DFT results

crystal  case  method  remark  E_a relative to separately adsorbed reactants [eV]
Al(CH₃)₃* + MoO₂I₂* → Al(CH₃)₃I* + MoO₂I* on Mo(111)  -  r²SCAN+rVV10//rev-vdW-DF2  the same calculation in rev-vdW-DF2 missed its lab check; a bond is so stretched that an adsorbate may be little more than its pieces; the barrier may be far too high, as the path may not begin at the reactant's lowest pose; only an estimate, as no saddle converged; further bonds break past the saddle  3.49
ALD surface step HCOOH* + F* → HCOO* + HF* on Ru(0001) with 11.8 nm⁻² of preadsorbed F  simulation cell of 1.02 nm² in the surface plane  optB88-vdW//rev-vdW-DF2  the same calculation in rev-vdW-DF2 missed its lab check on clean surfaces' barriers; only an estimate, as no saddle converged  1.10
conversion of adsorbed Ir(CH₂CHCH₂)₃ and adsorbed hydrogen into adsorbed Ir(CH₂CHCH₂)₂ and adsorbed CH₃CHCH₂ on Ir(100)  -  optB88-vdW//rev-vdW-DF2  the same calculation in rev-vdW-DF2 missed its lab check; only an estimate, as no saddle converged  0.32
the reaction Rh(EtCp)(CO)2* + O* → Rh(EtCp)(CO)* + CO2* on Rh(111) precovered with 7.6 O per nm²  1.57 nm² cell  rev-vdW-DF2  this method missed its lab check on clean surfaces' barriers; the layer rearranges into a higher form than its reference, and a lower one may exist; the layer has a lower arrangement that the search missed; the search may have missed a lower arrangement of the layer  0.96
reaction Hf(MeCp)(NH)* + H* → Hf(NH)* + MeCpH* on Hf/N-terminated HfN(100)  MeCpH: 1-methylcyclopentadiene  optB88-vdW//rev-vdW-DF2  the same calculation in rev-vdW-DF2 missed its lab check; the saddle is only one stage's, and another may be higher; a lower path, on which other bonds change too, may exist; DFT didn't follow the whole path  2.21